Relaxed structures from a DFT study of interstitial O at the perfect basal screw dislocation in GaN (P63mc)

They can include metastable forms and reference structures, such as a clean host or a free molecule. Learned potentials proposed many of the starting structures, and made any amorphous part.

The defect in the dipole's cell (Ga288N288O), relaxed in r2SCAN:
577
Lattice="16.6421 -15.5336 1.5917 16.5744 15.5336 -1.592 0 0 12.7345" pbc="T T T"
N 23.27 7.445 -0.705
Ga 10.369 8.08 -0.615
N 12.21 7.449 -0.465
Ga 21.434 8.093 -0.532
N 21.436 10.046 -0.499
Ga 12.219 10.666 -0.458
N 21.422 4.903 -0.448
Ga 12.22 5.499 -0.417
N 17.739 7.461 -0.417
Ga 15.898 8.093 -0.398
N 15.902 10.042 -0.387
Ga 17.74 10.683 -0.39
N 15.904 4.867 -0.326
Ga 17.739 5.512 -0.345
N 17.74 12.633 -0.307
Ga 15.902 13.269 -0.268
N 12.204 2.263 -0.195
N 17.725 2.278 -0.178
Ga 15.891 2.917 -0.17
Ga 26.164 0.345 0.006
N 15.921 -0.316 0.111
N 21.394 -0.311 0.052
Ga 17.747 0.33 0.069
Ga 12.238 0.318 0.167
N 3.864 2.276 0.22
Ga 29.746 2.92 0.224
N 17.761 -2.901 0.301
Ga 15.924 -2.267 0.281
N 12.243 -2.918 0.378
Ga 21.458 -2.266 0.394
N 10.43 -0.324 0.37
N 26.057 2.294 0.407
Ga 10.412 -2.268 0.525
N 10.402 -5.498 0.647
Ga 7.61 2.905 0.568
N 7.613 4.854 0.62
Ga 26.052 5.48 0.626
Ga 23.298 -4.859 0.673
N 23.275 -2.913 0.698
N 24.515 -0.317 0.75
Ga 6.701 -4.847 0.931
N 24.219 4.833 0.939
Ga 24.204 8.085 0.867
N 27.021 -5.504 0.961
N 6.691 -2.892 0.963
Ga 24.233 2.867 0.955
Ga 9.444 5.489 0.971
N 9.436 7.441 0.967
N 20.502 7.464 1.075
Ga 13.137 8.082 1.136
N 13.144 10.029 1.138
Ga 20.506 10.68 1.111
Ga 4.855 -2.27 1.18
Ga 27.054 -2.264 1.161
N 9.393 2.248 1.24
N 13.147 4.858 1.196
N 18.668 4.873 1.249
Ga 20.503 5.518 1.158
N 14.978 7.452 1.194
Ga 18.663 8.097 1.169
N 18.666 10.046 1.191
Ga 14.982 10.673 1.211
N 28.881 -2.925 1.256
Ga 6.646 0.352 1.324
N 20.49 2.281 1.307
Ga 14.982 5.502 1.255
N 14.992 12.621 1.311
Ga 18.662 13.268 1.294
N 4.841 -0.319 1.402
N 14.968 2.271 1.437
Ga 13.134 2.912 1.386
Ga 18.656 2.922 1.388
N 27.212 -0.337 1.465
N 32.55 -0.315 1.494
Ga 1.16 0.33 1.504
Ga 28.964 0.333 1.526
Ga 20.529 0.341 1.644
N 15.007 -13.257 1.749
N 18.698 -0.311 1.676
Ga 14.996 0.323 1.686
Ga 18.683 -12.61 1.768
N 13.173 -0.323 1.773
N 28.851 2.278 1.826
N 18.697 -10.661 1.921
Ga 15.014 -10.028 1.931
N 15.004 -2.909 1.889
Ga 13.167 -2.272 1.942
Ga 18.688 -2.263 1.882
Ga 4.797 2.927 1.851
N 13.177 -10.667 1.996
Ga 20.534 -10.023 2.007
N 15.007 -8.079 1.994
Ga 18.693 -7.438 2.009
N 18.694 -5.488 1.99
Ga 15.006 -4.858 1.985
N 20.521 -2.899 1.988
Ga 9.444 0.318 1.953
N 6.593 2.244 2.033
Ga 27.015 2.913 1.995
N 20.531 -8.076 2.098
Ga 13.166 -7.447 2.061
N 13.169 -5.498 2.069
Ga 20.534 -4.855 2.063
N 9.465 -8.096 2.231
N 9.461 -2.906 2.159
N 24.553 -0.501 2.208
N 26.999 4.857 2.189
Ga 6.664 5.488 2.203
Ga 24.238 -7.455 2.314
N 24.249 -5.501 2.292
Ga 9.471 -4.856 2.252
Ga 24.289 -2.411 2.326
N 7.634 -5.494 2.5
Ga 7.64 -2.255 2.544
Ga 23.284 5.481 2.541
N 23.272 7.438 2.478
Ga 26.108 -4.903 2.561
N 10.388 4.85 2.603
Ga 10.372 8.067 2.582
N 26.125 -2.974 2.692
N 23.242 2.201 2.65
N 21.442 4.863 2.739
N 12.214 7.443 2.722
Ga 21.437 8.092 2.652
N 21.438 10.044 2.685
Ga 12.222 10.656 2.73
N 3.924 -2.901 2.772
N 7.689 -0.312 2.761
Ga 10.376 2.906 2.829
Ga 12.221 5.495 2.767
Ga 17.741 5.507 2.837
N 17.74 7.457 2.766
Ga 15.899 8.09 2.787
N 15.903 10.039 2.801
Ga 17.742 10.68 2.795
Ga 29.8 -2.275 2.879
Ga 21.433 2.911 2.862
N 15.905 4.865 2.858
N 17.742 12.63 2.88
Ga 15.906 13.265 2.922
Ga 3.907 0.341 3.045
Ga 26.198 0.276 3.043
N 12.203 2.262 2.987
N 17.729 2.274 2.999
Ga 15.894 2.915 3.011
N 2.085 -0.315 3.071
N 29.853 -0.329 3.1
Ga 31.657 0.326 3.125
Ga 17.76 0.328 3.243
N 17.765 -13.257 3.339
N 15.93 -0.317 3.289
N 21.481 -0.332 3.286
Ga 12.236 0.317 3.349
Ga 15.933 -12.615 3.354
Ga 23.29 0.328 3.362
N 3.866 2.276 3.404
Ga 29.769 2.92 3.422
N 15.939 -10.665 3.51
Ga 17.775 -10.024 3.519
N 17.763 -2.902 3.482
Ga 15.926 -2.268 3.463
N 21.464 -10.657 3.601
Ga 12.257 -10.032 3.615
N 17.771 -8.075 3.595
Ga 15.931 -7.441 3.585
N 15.931 -5.492 3.579
Ga 17.769 -4.853 3.571
N 12.242 -2.919 3.561
Ga 21.469 -2.286 3.575
N 10.428 -0.324 3.552
N 26.047 2.227 3.58
N 12.241 -8.082 3.662
Ga 21.461 -7.45 3.705
N 21.461 -5.501 3.675
Ga 12.241 -4.866 3.666
Ga 10.411 -2.268 3.708
Ga 10.398 -7.453 3.808
N 10.402 -5.5 3.83
Ga 7.61 2.904 3.752
N 7.612 4.853 3.806
Ga 26.056 5.488 3.813
N 23.302 -8.092 3.886
Ga 23.303 -4.89 3.871
N 23.284 -2.945 3.872
Ga 24.204 8.085 4.049
Ga 6.701 -4.847 4.114
N 6.691 -2.893 4.146
Ga 24.239 2.88 4.148
N 24.224 4.833 4.123
N 27.026 -5.521 4.173
Ga 9.444 5.485 4.159
N 9.433 7.435 4.157
Ga 27.05 -2.3 4.334
Ga 20.506 5.507 4.331
N 20.503 7.456 4.254
Ga 13.136 8.083 4.323
N 13.142 10.03 4.329
Ga 20.506 10.68 4.295
N 28.88 -2.932 4.442
Ga 4.855 -2.27 4.364
N 9.394 2.248 4.425
N 13.145 4.859 4.382
N 18.667 4.87 4.431
Ga 14.98 5.502 4.437
N 14.977 7.452 4.378
Ga 18.663 8.094 4.351
N 18.666 10.044 4.376
Ga 14.978 10.674 4.397
Ga 6.645 0.352 4.509
N 20.481 2.267 4.489
N 14.982 12.623 4.497
Ga 18.662 13.268 4.48
N 27.118 -0.361 4.6
N 4.84 -0.319 4.588
N 14.966 2.27 4.615
Ga 13.132 2.912 4.569
Ga 18.652 2.919 4.566
N 32.564 -0.32 4.699
Ga 1.168 0.331 4.697
Ga 28.908 0.316 4.698
Ga 20.518 0.33 4.831
N 15.027 -13.258 4.941
N 18.69 -0.316 4.856
Ga 14.993 0.322 4.861
Ga 18.685 -12.61 4.953
N 13.171 -0.323 4.953
N 28.837 2.265 5.003
Ga 4.797 2.928 5.036
N 18.698 -10.66 5.106
Ga 15.021 -10.027 5.118
N 15.003 -2.91 5.07
Ga 13.167 -2.272 5.124
Ga 18.689 -2.268 5.063
N 24.333 -0.334 5.128
Ga 9.444 0.319 5.137
N 13.186 -10.667 5.187
Ga 20.535 -10.022 5.192
N 15.01 -8.078 5.179
Ga 13.168 -7.447 5.246
Ga 18.694 -7.439 5.193
N 18.694 -5.49 5.173
Ga 15.006 -4.859 5.168
Ga 20.534 -4.857 5.249
N 20.523 -2.904 5.168
N 6.593 2.244 5.218
Ga 27.003 2.9 5.166
N 20.532 -8.075 5.285
N 13.169 -5.499 5.253
N 9.462 -2.906 5.342
N 9.465 -8.093 5.415
Ga 9.472 -4.856 5.434
Ga 24.255 -2.268 5.446
N 26.998 4.848 5.368
Ga 6.664 5.491 5.389
Ga 24.239 -7.459 5.505
N 24.247 -5.508 5.482
N 7.634 -5.494 5.682
Ga 26.082 -4.869 5.744
Ga 7.641 -2.255 5.727
Ga 23.274 5.486 5.723
N 23.27 7.441 5.659
N 23.205 2.244 5.845
N 10.387 4.851 5.789
Ga 10.365 8.084 5.764
Ga 21.433 8.091 5.831
N 26.072 -2.92 5.867
N 7.69 -0.312 5.944
N 21.429 4.874 5.922
N 12.206 7.45 5.906
N 17.737 7.459 5.948
N 21.437 10.043 5.867
Ga 12.208 10.669 5.913
N 3.924 -2.902 5.956
Ga 10.377 2.907 6.015
Ga 21.402 2.925 6.047
N 15.901 4.866 6.041
Ga 12.218 5.5 5.951
Ga 17.737 5.51 6.016
Ga 15.897 8.093 5.971
N 15.9 10.042 5.986
Ga 17.738 10.681 5.978
Ga 29.789 -2.274 6.065
Ga 26.057 0.299 6.14
N 17.734 12.632 6.063
Ga 15.896 13.268 6.106
Ga 3.908 0.341 6.232
N 12.203 2.262 6.171
N 17.717 2.275 6.176
Ga 15.886 2.917 6.191
N 2.086 -0.316 6.263
N 29.812 -0.327 6.274
Ga 31.629 0.325 6.306
Ga 17.736 0.327 6.413
N 17.771 -13.257 6.527
Ga 15.941 -12.614 6.546
N 15.913 -0.319 6.467
N 21.433 -0.322 6.48
Ga 12.237 0.317 6.531
Ga 23.241 0.348 6.503
Ga 15.923 -2.269 6.644
N 3.867 2.276 6.59
Ga 29.756 2.915 6.602
N 15.942 -10.665 6.698
Ga 17.777 -10.023 6.705
N 12.243 -2.918 6.744
N 17.761 -2.906 6.662
N 10.428 -0.324 6.735
N 26.006 2.241 6.74
N 21.464 -10.656 6.786
Ga 12.256 -10.033 6.799
N 12.24 -8.083 6.845
N 17.771 -8.074 6.779
Ga 15.931 -7.442 6.77
N 15.93 -5.493 6.763
Ga 12.242 -4.865 6.849
Ga 17.768 -4.855 6.754
Ga 21.456 -2.276 6.761
Ga 21.465 -7.442 6.89
N 21.467 -5.491 6.859
Ga 10.411 -2.267 6.891
Ga 7.611 2.906 6.937
Ga 10.399 -7.449 6.991
N 10.403 -5.497 7.013
Ga 23.305 -4.849 7.042
N 23.287 -2.897 7.019
N 7.614 4.855 6.989
Ga 26.053 5.494 6.991
N 23.301 -8.09 7.074
Ga 24.202 8.089 7.231
Ga 6.701 -4.847 7.297
N 6.691 -2.892 7.33
Ga 24.211 2.912 7.321
N 24.218 4.858 7.305
Ga 9.443 5.495 7.341
N 9.428 7.448 7.339
N 27.011 -5.498 7.351
N 20.499 7.466 7.436
Ga 4.857 -2.269 7.547
Ga 27.019 -2.263 7.507
Ga 20.493 5.519 7.511
Ga 13.132 8.092 7.506
Ga 18.659 8.098 7.533
N 13.133 10.041 7.511
Ga 20.505 10.682 7.476
N 28.851 -2.918 7.622
N 9.394 2.248 7.609
N 13.144 4.862 7.565
N 18.656 4.877 7.613
Ga 14.978 5.506 7.621
N 14.972 7.456 7.561
N 18.665 10.047 7.558
Ga 14.971 10.679 7.58
N 27.039 -0.322 7.735
Ga 6.648 0.353 7.692
N 20.449 2.28 7.671
Ga 18.627 2.928 7.747
N 14.965 12.63 7.68
Ga 18.661 13.269 7.66
N 4.844 -0.319 7.772
N 14.964 2.272 7.8
Ga 13.131 2.914 7.753
N 32.539 -0.318 7.882
Ga 1.152 0.33 7.88
Ga 28.848 0.321 7.864
N 18.635 -0.321 8.029
Ga 14.988 0.322 8.045
Ga 20.439 0.34 7.991
N 15.015 -13.26 8.123
Ga 18.687 -12.609 8.14
N 13.168 -0.323 8.137
Ga 18.681 -2.27 8.246
N 24.301 -0.307 8.227
N 28.813 2.269 8.179
Ga 4.799 2.929 8.22
N 18.7 -10.659 8.292
Ga 15.018 -10.029 8.302
N 15.003 -2.91 8.253
Ga 13.166 -2.272 8.308
Ga 9.446 0.319 8.321
Ga 26.979 2.901 8.332
N 13.183 -10.671 8.369
Ga 20.536 -10.017 8.377
N 15.008 -8.079 8.362
Ga 13.167 -7.447 8.43
Ga 18.694 -7.438 8.378
N 13.169 -5.499 8.436
N 18.693 -5.489 8.357
Ga 15.006 -4.859 8.352
Ga 20.534 -4.855 8.433
N 20.518 -2.906 8.353
N 6.594 2.244 8.402
N 20.534 -8.069 8.469
N 9.463 -2.904 8.525
N 26.991 4.85 8.545
N 9.465 -8.088 8.596
Ga 9.472 -4.854 8.617
Ga 24.231 -2.239 8.629
Ga 6.664 5.495 8.57
Ga 24.234 -7.436 8.688
N 24.237 -5.48 8.663
N 23.266 7.454 8.841
N 7.634 -5.491 8.865
Ga 26.073 -4.842 8.927
Ga 7.641 -2.254 8.911
Ga 23.266 5.504 8.905
Ga 10.362 8.095 8.945
N 26.056 -2.887 9.049
N 23.174 2.29 8.996
N 10.387 4.852 8.97
Ga 21.43 8.099 9.015
N 3.923 -2.9 9.138
N 7.691 -0.312 9.128
N 21.418 4.895 9.103
Ga 12.217 5.504 9.134
N 12.203 7.455 9.088
N 17.736 7.463 9.133
N 21.436 10.049 9.051
Ga 12.2 10.681 9.098
Ga 29.765 -2.266 9.245
Ga 10.377 2.909 9.198
Ga 21.37 2.953 9.22
N 15.899 4.868 9.224
Ga 17.733 5.515 9.202
Ga 15.896 8.096 9.153
N 15.9 10.045 9.165
Ga 17.739 10.684 9.16
N 17.736 12.633 9.243
Ga 25.994 0.325 9.322
Ga 15.897 13.269 9.282
N 2.086 -0.315 9.44
Ga 3.907 0.341 9.412
N 12.204 2.263 9.356
N 17.713 2.278 9.366
Ga 15.882 2.919 9.377
N 29.757 -0.318 9.453
Ga 31.594 0.323 9.487
Ga 23.091 0.388 9.481
N 21.333 -0.318 9.612
Ga 17.723 0.329 9.604
N 17.763 -13.257 9.71
Ga 15.931 -12.617 9.729
N 15.904 -0.319 9.655
Ga 12.239 0.318 9.717
N 17.758 -2.905 9.848
Ga 15.921 -2.268 9.829
N 3.865 2.277 9.772
Ga 29.739 2.911 9.781
N 15.939 -10.667 9.882
Ga 17.775 -10.023 9.888
N 15.929 -5.493 9.946
Ga 17.767 -4.855 9.938
N 12.244 -2.917 9.928
Ga 21.456 -2.265 9.945
N 10.43 -0.323 9.921
N 25.984 2.257 9.915
N 21.465 -10.655 9.969
Ga 12.25 -10.036 9.98
N 12.238 -8.084 10.028
N 17.77 -8.074 9.963
Ga 15.929 -7.442 9.954
N 21.471 -5.481 10.045
Ga 12.242 -4.864 10.033
Ga 21.467 -7.433 10.074
Ga 10.412 -2.267 10.075
Ga 7.611 2.906 10.119
Ga 10.399 -7.446 10.174
N 10.403 -5.495 10.197
Ga 23.308 -4.812 10.234
N 23.297 -2.857 10.238
N 7.613 4.855 10.171
Ga 26.049 5.5 10.169
N 23.301 -8.086 10.254
Ga 24.201 8.089 10.417
N 27.003 -5.484 10.531
Ga 6.701 -4.846 10.481
N 6.691 -2.891 10.513
Ga 24.198 2.928 10.476
N 24.214 4.872 10.477
Ga 9.442 5.492 10.522
N 9.428 7.444 10.517
N 20.499 7.473 10.622
Ga 4.856 -2.269 10.73
Ga 26.991 -2.245 10.701
N 13.145 4.861 10.747
Ga 20.491 5.53 10.699
N 14.975 7.456 10.744
Ga 13.135 8.09 10.685
Ga 18.659 8.102 10.718
N 13.14 10.039 10.684
N 18.664 10.05 10.741
Ga 20.505 10.682 10.662
N 28.832 -2.9 10.811
N 9.394 2.248 10.792
N 18.657 4.88 10.797
Ga 14.979 5.506 10.806
Ga 14.977 10.679 10.76
Ga 18.661 13.269 10.842
Ga 6.647 0.353 10.875
N 20.455 2.288 10.859
Ga 13.133 2.914 10.938
Ga 18.629 2.931 10.935
N 14.979 12.628 10.858
N 4.842 -0.319 10.953
O 23.963 -0.289 11.031
N 26.934 -0.295 10.975
N 32.544 -0.316 11.045
N 14.967 2.272 10.989
Ga 1.154 0.331 11.054
Ga 28.803 0.32 11.06
N 18.635 -0.318 11.219
Ga 14.993 0.323 11.237
Ga 20.436 0.345 11.176
N 15 -13.261 11.304
Ga 18.685 -12.609 11.321
N 13.171 -0.322 11.324
N 15.004 -2.909 11.44
Ga 18.679 -2.268 11.431
N 28.801 2.269 11.364
Ga 4.798 2.928 11.402
N 18.699 -10.659 11.474
Ga 15.012 -10.03 11.484
N 15.006 -8.08 11.546
N 18.692 -5.487 11.541
Ga 15.006 -4.858 11.536
N 20.517 -2.899 11.54
Ga 13.167 -2.271 11.493
Ga 9.446 0.319 11.505
Ga 26.97 2.907 11.514
N 13.177 -10.673 11.551
Ga 20.536 -10.018 11.557
N 20.533 -8.071 11.648
Ga 13.165 -7.447 11.612
Ga 18.693 -7.437 11.56
N 13.168 -5.498 11.62
Ga 20.532 -4.851 11.614
N 6.593 2.244 11.584
N 9.462 -2.905 11.709
N 26.986 4.856 11.723
N 9.464 -8.083 11.778
N 24.239 -5.487 11.841
Ga 9.471 -4.855 11.802
Ga 6.664 5.492 11.752
Ga 24.235 -7.441 11.865
Ga 24.238 -2.134 11.922
N 7.633 -5.49 12.05
Ga 26.065 -4.832 12.111
Ga 7.641 -2.255 12.095
N 23.207 2.347 12.144
Ga 23.277 5.489 12.096
N 10.388 4.851 12.152
N 3.923 -2.9 12.322
N 26.051 -2.873 12.252
N 7.69 -0.312 12.312
Ga 29.784 -2.264 12.423
Ga 10.377 2.908 12.381
Ga 21.385 2.968 12.399
Ga 23.119 0.47 12.537
N 2.084 -0.314 12.619
N 29.801 -0.315 12.605
Ga 3.906 0.341 12.594
Ga 31.624 0.328 12.652
N 17.761 -13.257 12.89
Ga 15.929 -12.615 12.905
N 15.938 -10.666 13.062
Ga 17.774 -10.023 13.07
N 17.77 -8.074 13.146
Ga 15.929 -7.441 13.136
N 15.93 -5.492 13.13
Ga 17.768 -4.852 13.123
N 21.464 -10.655 13.151
Ga 12.246 -10.033 13.162
N 12.237 -8.082 13.212
N 21.46 -5.495 13.226
Ga 12.241 -4.865 13.217
Ga 21.462 -7.445 13.256
N 23.301 -8.089 13.434
Ga 10.396 -7.45 13.359
